| Crystal | Space group | System | Method | Remark | Result |
|---|---|---|---|---|---|
| interstitial H near the Ge(001)/Al2O3 interface | - | 0.5 Å into the amorphous Al2O3 from interface 2, the lower (001) face of Ge against Al2O3, bonded to 1 O at charge +1, bonded to 1 O at charge -1 | r²SCAN | one site in one model; shallow levels aren't counted | stable charge across the gap of Ge 1 e |
| amorphous In-Zn-O with In:Zn = 1:5 | - | Zn atom (bonded to 4 O at 1.97 to 2.00 Å), quenched, defect-free, sample ID 3 | r2SCAN with semicore states | such values missed their lab check; a learned potential made the glass | quadrupole coupling C_Q of ⁶⁷Zn 5.5 MHz |
| Ru | P63/mmc | randomly distributed Ag_Ru substitutional defects, defect-to-lattice-site ratio 6.2:100 | PBEsol | - | typical distance from Ag to the nearest Ag 3.57 Å; typical distance from Ag to the nearest Ru 2.67 Å; typical distance from Ru to the nearest Ru 2.59 Å |
| H-passivated Si(110) with a single H on every outermost Si atom | - | reaction Si-H* + InMe3 → Si-InMe2* + CH4 (ligand exchange on a hydrogen-ended surface), calculated in a cell of 1.25 square nanometers | HSE06-D3(BJ)//r2SCAN+rVV10 with a CCSD(T) cluster correction | not checked against measurements | adsorption energy before reaction (negative if bound) -0.53 eV; reaction energy (from the separated reactants to the separated products) -1.24 eV; reaction energy (from the separated reactants to the adsorbed products, before desorption) -1.36 eV; desorption energy of the gaseous product 0.12 eV |
| zinc-blende ZnSe | F-43m | Ge on Zn's site, charge +2, atom: Zn with 4 Se at 2.42 to 2.57 Å, 4.1 Å from the defect | r²SCAN | - | Bader charge of Zn (ground state) 0.81 e; change in the Bader charge of Zn (from the perfect crystal) 0.00 e |
| a free-standing (-111) film of 6 cation layers cut from monoclinic (P21/c) Hf0.5Zr0.5O2 | - | Hf and Zr in alternate planes, bare, doped with 1 Y for Hf and 1 interstitial H per 44 Å² cell, dopants in the outermost cation layer | r2SCAN on r2SCAN+rVV10 geometries | not checked against measurements | solution energy (taking up bixbyite Y2O3 and H2O and giving off monoclinic HfO2) -1.609 eV per Y; change on doping in the vacuum-level step (face near the dopants minus far face) -0.93 eV |
| TiN(100) (clean surface) | - | S atom (bonded to O) of intact adsorbed SOCl2, 0.86 nm⁻² coverage | RPBE ΔSCF on r2SCAN+rVV10 geometries | its lab check passed, but had no case like this; partly dissociated, with a bond stretched by over 18%; at best metastable, as a reacted form is lower | core-level S 2p3/2 binding energy (from the Fermi level, calibrated to one measured line) 162.60 eV |
| TiSi | Pnma | Zr_Si, chemical-potential range limited by precipitation of the pure elements or by vacancies forming spontaneously, without other compounds as competing phases | PBEsol on r2SCAN geometries | not checked against measurements | solution energy (Ti-rich, Zr from bulk Zr) 2.03 eV; solution energy (Si-rich, Zr from bulk Zr) 3.74 eV |
| single Zr adatom on a free-standing pristine 1T-HfSe2 monolayer | - | - | RPBE on r2SCAN+rVV10 geometries | not checked against measurements; assumes that the spin changes freely | barrier to pass through the sheet from where it lands 1.87 eV |
| monoclinic ZrO2 | - | (Hf_Zr + C_O) complex, charge +3, spin 1/2, on the O site with 3 Zr at a mean 2.09 Å, about C1 symmetry, nucleus: Zr with 7 O at 2.09 to 2.23 Å, 2.92 Å from the atom with the most spin | DD-PBE0 on HSE06 geometries | - | quadrupole coupling eQVzz/h of ⁹¹Zr 26.5 MHz; net spin on the atom (in its Voronoi cell) 0.009 electrons |
| C | Fd-3m | N on C's site next to S on C's site, charge 0, spin 1/2, about Cs symmetry, nucleus: C with 4 C at 1.53 to 1.57 Å, 2.89 Å from the atom with the most spin, mean of 2 alike | HSE06 | this charge is never the stable one | isotropic ¹³C hyperfine coupling a 27.3 MHz; axial ¹³C hyperfine coupling b (A∥ = a + 2b) 0.38 MHz; net spin on the atom (in its Voronoi cell) 0.009 electrons; net s spin on the atom (in its PAW sphere) 0.004 electrons |
| initially clean Au(100) after adsorption of 0.7 Cl atoms per nm² | - | reaction Cl(g) → Cl(surface), simulation cell with a 1.34 nm² cross-section parallel to the surface | rev-vdW-DF2//r2SCAN+rVV10 | r2SCAN+rVV10 missed its lab check | mean reaction energy (from zero up to this coverage) -2.72 eV |
| TaSi2 | P6222 | gallium diffusing by the vacancy mechanism, substituting for Si, as a complex with a vacant Si site | r²SCAN | this method missed its lab check | activation energy of diffusion at a fixed vacancy concentration 0.73 eV |
| amorphous oxide with a metal composition of In:Ga:Zn = 3:2:1 | - | Ga atom (bonded to 4 O; 3.65 Å from the defect) at interstitial H (charge -1; as a hydroxyl; nearest metals Ga at 2.5 Å, In at 2.7 Å, In at 2.9 Å, In at 2.9 Å and In at 3.0 Å) | r²SCAN | not checked against measurements; a learned potential made the glass; it may ionize in a larger cell; metals trap two of the electrons, and in HSE06 such forms are almost never as stable as charge +1; includes a lasting rearrangement of the glass; without the cell's charged background, about 0.2 eV higher per unit of positive charge; with the core hole its sign may differ | initial-state Ga 1s binding-energy shift (relative to its element's mean in the defect-free film) -0.19 eV; initial-state Ga 1s binding-energy shift (relative to the same atom without the defect) -0.07 eV |
| tetragonal BaTiO3(001) thin film (space group P4mm) with platinum (001) top and bottom electrodes shorted together | - | 17 cation planes thick, ending in TiO2, fcc Pt strained to fit the film, abrupt single-domain model, with Nb in place of all the outermost cations at its top interface, polarized toward the top interface, reached by spontaneous reversal from the opposite polarity, planes counted from the interface that the polarization points away from | r2SCAN+rVV10 | not checked against measurements | density of states at the Fermi level in cation plane 7 1.3e-05 per eV per cation; density of states at the Fermi level in cation plane 8 1.6e-07 per eV per cation; density of states at the Fermi level in cation plane 9 1.9e-06 per eV per cation; density of states at the Fermi level in cation plane 10 3.6e-08 per eV per cation; density of states at the Fermi level in cation plane 11 2.2e-05 per eV per cation; density of states at the Fermi level in cation plane 12 5.2e-07 per eV per cation |
| amorphous Ga-Zn-O with Ga:Zn = 1:5 | - | O atom (neighbours Ga at 1.86 Å (which has 3 O), Ga at 1.90 Å (4 O), Zn at 2.07 Å (5 O), Zn at 2.46 Å (5 O); 2.83 Å from the defect) at an O vacancy holding one H (charge 0; as H on metal; the missing O was bonded to 1 Ga and 2 Zn; nearest metals Zn at 1.6 Å, Ga at 1.9 Å, Zn at 1.9 Å, Zn at 3.1 Å and Zn at 3.5 Å) | LAK on r2SCAN geometries | a learned potential made the glass; it may ionize in a larger cell; this form is never the stable one in HSE06 | net s spin on the atom (in its PAW sphere) 0.007 electrons; net p spin on the atom (in its PAW sphere) 0.067 electrons |
| gas-phase reaction [AlMe2(OMe)]2 → 2 AlMe2(OMe) | - | - | a collision-limit estimate on ωB97M-V//PBE0-D3(BJ) | not checked against measurements | log10 of an upper bound on the high-pressure rate constant in s⁻¹ (200 °C) -5.9; log10 of an upper bound on the high-pressure rate constant in s⁻¹ (300 °C) -1.3; log10 of an upper bound on the high-pressure rate constant in s⁻¹ (400 °C) 1.9 |
| elementary step CH2CNH* → CH2CN* + H* at the Co/Si-terminated (110) surface of CoSi2 | - | - | r2SCAN+rVV10//rev-vdW-DF2 | the same calculation in rev-vdW-DF2 missed its lab check | activation barrier from the adsorbed reactant 1.34 eV; energy of the transition state relative to the gas-phase reactant -1.34 eV |
| the gas-phase oxidative addition Pt(CH3)2(cod) + CH3CH2I → Pt(C2H5)(CH3)2(cod)I | - | cod: 1,5-cyclooctadiene | r2SCAN-D4//ωB97X-D3(BJ) | the same calculation in ωB97M-V missed its lab check on transition metals' reaction enthalpies | reaction enthalpy at 298 K -7.1 kJ/mol |
| Mo3Si | Pm-3n | Cr3Si prototype, [110] tensile loading, all other stresses zero | RPBE | - | true tensile stress (at 1% tensile strain) 2.91 GPa; true tensile stress (at 2.5% tensile strain) 6.95 GPa; true tensile stress (at 5% tensile strain) 12.9 GPa; true tensile stress (at 7.5% tensile strain) 17.8 GPa; true tensile stress (at 10% tensile strain) 21.7 GPa; true tensile stress (at 12.5% tensile strain) 24.3 GPa |
| AlH(CH3)2* dissociation to Al(CH3)2* + H* over I-precovered (6.8 nm⁻²), Al-terminated θ-CuAl2(001) | - | 1.46 nm² of surface per periodic cell | RPBE//rev-vdW-DF2 | this method puts whole depositions too far uphill; the surface itself rearranges; an adsorbed state may be short-lived | reaction energy (each species adsorbed separately) -0.70 eV |
| OH-terminated α-cristobalite SiO2(101) with 4.9 single Si-OH groups per nm² | - | band of the antisymmetric Al-Cl stretch of Cl bonded to Al (mixed with the Al-O stretch of OH bonded to Al and Si; one mode per cell) at the reacting site after the step O-SiMe3* + AlCl3 → O-AlCl2* + SiMe3Cl (earlier: SiMe3(NMe2) binds at O-H and loses NMe2 as HNMe2), cell covering 1.6 square nanometres | rev-vdW-DF2 | such values missed their lab check in r2SCAN+rVV10; the product may have lower forms; less sure, as it couples to atoms that were held | harmonic wavenumber 539 cm-1 |
| amorphous In-Ga oxide (In:Ga = 1:1) | - | In atom (neighbours O at 2.05, 2.06 and 2.08 Å; nearest metal In at 3.19 Å; 1.56 Å from the defect) with the most spin in its sphere at an O vacancy with one H 3.4 Å away (charge 0; as H on metal; the missing O was bonded to 3 In and 1 Ga; the metals nearest to the vacant site are In at 1.6 Å, Ga at 2.2 Å, In at 2.3 Å, In at 3.3 Å and Ga at 3.6 Å) | HSE06 on r2SCAN geometries | a learned potential made the glass; this form is never the stable one in HSE06 | net s spin on the atom (in its PAW sphere) 0.122 electrons; net p spin on the atom (in its PAW sphere) 0.093 electrons; net d spin on the atom (in its PAW sphere) 0.009 electrons |
| intermediate of the gas-phase silylation Pt(acac)2 + SiHCl3 → Pt(SiCl3)(acac) + Hacac | - | singlet, whose only reacting bonds are the old Pt-O and the new Pt-Si; Hacac: acetylacetone (enol), acac: acetylacetonate | r2SCAN-D4//ωB97X-D3(BJ) | not checked against measurements | enthalpy at 298 K relative to the separated reactants -79.8 kJ/mol |